Calculated properties

- ruthenium (#225), P substituting for Ru at the (111) coherent twin boundary: r2SCAN (remark: not checked against measurements; the reference site may not be converged) segregation energy at the site closest to the fault plane (negative = bound) 0.085 eV, E_seg at the most stable site near the fault, negative for binding -0.004 eV
- silicon (#227), indium at a substitutional silicon site at the extrinsic stacking fault on the (111) plane, charge -1: r2SCAN (VASP) (remark: not checked against measurements) segregation energy at the site closest to the fault plane (negative = bound) -0.031 eV, E_seg at the most stable site near the fault, negative for binding -0.073 eV
- gallium arsenide (#216), Sb_As at the ISF on the (111) plane, charge 0: r2SCAN (VASP) (remark: not checked against measurements) segregation energy at the site closest to the fault plane (negative = bound) -0.027 eV
- tungsten (#229), Co substituting for W at the unstable stacking fault for 1/2[11̄1] slip on (110): RPBE on r2SCAN geometries (remark: not checked against measurements) segregation energy at the site closest to the fault plane (negative = bound) -0.667 eV
- GaP (F-43m), Y on Ga's site at the antiphase boundary on (110), after sliding sideways from the ideal structure, charge 0: r2SCAN (VASP) (remark: not checked against measurements; the reference site may not be converged) segregation energy at the site closest to the fault plane (negative = bound) 0.722 eV, E_seg at the most stable site near the fault, negative for binding -0.284 eV
- aluminum phosphide (#216), C_P at the ISF on the (111) plane, charge -1: r2SCAN (VASP) (remark: not checked against measurements; uncertain by about 0.005 eV from the potential step across the fault) dopant segregation energy at the site closest to the fault plane, taken from the side of the polar fault with the lower dopant energy, negative values meaning segregation is favored 0.038 eV, dopant segregation energy at the most favorable site near the fault, taken from the side of the polar fault with the lower dopant energy, negative values meaning segregation is favored 0.016 eV
- germanium (#227), Al_Ge at the ISF on the (111) plane, charge 0, with its carrier, as in a heavily doped crystal: r2SCAN (VASP) (remark: not checked against measurements) segregation energy at the site closest to the fault plane (negative = bound) -0.052 eV
- Rh (Fm-3m), As on Rh's site at the top of the slip by 1/6[11-2] on (111): r2SCAN (remark: not checked against measurements) segregation energy at the site closest to the fault plane (negative = bound) -0.234 eV, Δγ per 1% of sites (dilute random solution estimate) -14.6 mJ/m²